First-principles data

PaCo2TlO6 [Cmcm, #63] / r2SCAN+U / mean atomic volume 17 A^3/atom